Computed values

rhombohedral In4AlN2As3 (R3m, no. 160)
functional: r2SCAN
near-Fermi-level density of states (DOS, window half-width ≈ 0.2 eV): 0.093 states/eV per atom

orthorhombic In5GaP5Sb (Pmm2, no. 25)
functional: r2SCAN
ΔHf: -0.33 eV atom⁻¹

hexagonal Hg2SSe (P63mc, no. 186)
functional: r2SCAN
density: 7.656 g/cc
⟨dNN⟩: 2.592 angstrom
lattice constant a: 4.279 angstrom
unit-cell parameter c: 14.02 angstrom
⟨dNN⟩ (Hg site, 4-fold coordination): 2.624 angstrom

Al5P3Sb2 (R3m)
functional: PET-OMAD-S (machine-learned potential)
remark: without LO-TO splitting
highest phonon wavenumber at q = 0 (without LO–TO splitting): 421 cm^-1

ScAlO3 (R3c)
functional: r2SCAN
density: 4.076 g/cc
⟨dNN⟩: 1.912 angstrom
lattice constant a: 5.076 angstrom
unit-cell parameter c: 13.14 angstrom
mean Sc–neighbor distance (6 nearest neighbors): 2.135 angstrom
observed: ScAlO3 (perovskite, Pnma): density = 4.28 g/cm³

LaCu2B2C (I4/mmm)
functional: WC
atomic volume: 12.2 Å^3/atom

cubic MgYPdAg (F-43m, no. 216)
functional: SevenNet-l3i5 (machine-learned potential)
ΔHf: -0.57 eV atom⁻¹

monoclinic Ag4C2S3O3 (Pm, no. 6)
functional: r2SCAN
effective mass of electrons: 0.80 m_0

monoclinic TiPt2S3Se3 (Cm, no. 8)
functional: r²SCAN+D3(BJ)
atomic volume: 20.5 Å^3/atom

cubic SrPdF6 (Fm-3m, no. 225)
functional: r²SCAN+D3(BJ)
remark: doubtful
hole effective mass (harmonic mean over directions): 5.789 m_0

trigonal CdClI (P3m1, no. 156)
functional: rVV10
theoretical Eg: 1.62 eV

tetragonal PtNi5 (P4/mmm, no. 123)
functional: WC
near-Fermi-level density of states (DOS, window half-width ≈ 0.2 eV): 1.673 states/eV per atom
spin polarisation near the Fermi level: -74.46 %
largest single-site spin moment (m_max): 0.708 μB

rhombohedral Ga2Al5As2Sb5 (R3m, no. 160), uniaxial strain ε = -1.2% along [0001]
functional: Hartree-Fock
atomic volume: 28.2 Å^3/atom

tetragonal TiSiC2 (P-4m2, no. 115)
functional: PET-OMAD-S (machine-learned potential)
second-order elastic constant C44: 42.40 GPa
VRH Poisson's ratio: 0.358
longitudinal wave speed cL in a polycrystal: 8.572 km s⁻¹
speed of sound (shear waves, polycrystal): 4.035 km s⁻¹
Debye temperature from elastic constants: 596.4 K

rhombohedral TaW4 (R-3m, no. 166)
functional: HISS
near-Fermi-level density of states (DOS, window half-width ≈ 0.2 eV): 0.287 states/eV per atom

orthorhombic Li3CoO4 (Cmmm, no. 65)
functional: SevenNet-l3i5 (machine-learned potential)
remark: not the ground state
Voigt–Reuss–Hill shear modulus: 26.01 GPa
modulus of elasticity (Hill average): 70.30 GPa
VRH Poisson's ratio: 0.351
longitudinal wave speed cL in a polycrystal: 5.629 km s⁻¹
speed of sound (shear waves, polycrystal): 2.695 km s⁻¹
Debye temperature from elastic constants: 445.1 K

cubic CaGa3 (Pm-3m, no. 221)
functional: LDA
second-order elastic constant C44: 42.39 GPa
VRH Poisson's ratio: 0.215
longitudinal wave speed cL in a polycrystal: 4.420 km s⁻¹
speed of sound (shear waves, polycrystal): 2.664 km s⁻¹
Debye temperature from elastic constants: 330.9 K

cubic TiTaMo2 (F-43m, no. 216)
functional: r2SCAN
dimensionless electron–phonon coupling λel-ph: 0.667
average distance an electron travels between collisions at 300 K: 4.205 nm

rhombohedral WMoO6 (R3m, no. 160), uniaxial strain ε = -1% along [0001]
functional: HSE06
atomic volume: 13.9 Å^3/atom

monoclinic Pb2SiGe3 (Cm, no. 8), at 6 gigapascals
functional: PET-OMat-S (machine-learned potential)
lowest zone-center optical phonon frequency (negative if imaginary): 26.50 cm^-1

rhombohedral Pb3SiO6 (R-3, no. 148)
functional: r2SCAN
ΔHf: -1.52 eV atom⁻¹

rhombohedral ScAlN2 (R-3m, no. 166), uniaxial strain ε = -2.4% along [11-20]
functional: WC
atomic volume: 9.7 Å^3/atom

Ba2AgCuTe2F2 (P-4m2)
functional: LDA
ΔHf: -2.01 eV atom⁻¹

monoclinic In5GaAsPSb4 (Cm, no. 8), uniaxial strain ε = +1% along [100]
functional: r2SCAN
largest Sb–ligand distance in the first coordination shell: 2.862 angstrom
mean transverse strain ε_trans: -0.325 %

LaY3Ag2 (P4/mmm)
functional: LDA
atomic volume: 25.2 Å^3/atom

orthorhombic MgScCu2Ag2 (Imm2, no. 44)
functional: r2SCAN
mean Ag–neighbor distance (6 nearest neighbors): 2.636 angstrom

rhombohedral Li3NbS3Te (R3m, no. 160), under biaxial strain of +2% in the (0001) plane, other dimensions fixed
functional: PBEsol
theoretical direct gap Eg,dir: 2.515 eV

tetragonal CaSc2Rh3 (P4/mmm, no. 123)
functional: PBEsol
ΔHf: -0.77 eV atom⁻¹

tetragonal LaNiSb2 (P4/nmm, no. 129), -0.5% (110) biaxial strain
functional: PBEsol
near-Fermi-level density of states (DOS, window half-width ≈ 0.2 eV): 0.674 states/eV per atom
E_strain: 0.479 meV/atom
mean biaxial stress (tension positive): -0.684 GPa

3C-SiC (F-43m), +3% biaxial strain in the (111) plane
functional: PET-OMat-S (machine-learned potential)
mean phonon thermal conductivity κph at a temperature of 300 K: 289.4 W m⁻¹ K⁻¹
phonon thermal conductivity perpendicular to the c-axis at 300 K: 273.0 W m⁻¹ K⁻¹
lattice thermal conductivity in the c direction at 300 K: 322.2 W m⁻¹ K⁻¹
average lattice thermal conductivity of the isotopically pure crystal at 300 K: 323.8 W m⁻¹ K⁻¹
observed: unstrained SiC (β (3C), F-43m): thermal conductivity = 490 W/(m K) (single crystal, 300 K); unstrained SiC (β, F-43m): thermal conductivity = 490 W/(m K)

InSbS4 (P2/m), -0.5% uniaxial strain along [010]
functional: r²SCAN+D3(BJ)
atomic volume: 22.9 Å^3/atom

rhombohedral SnGeSTe (R3m, no. 160)
functional: PBEsol
theoretical Eg: 0.17 eV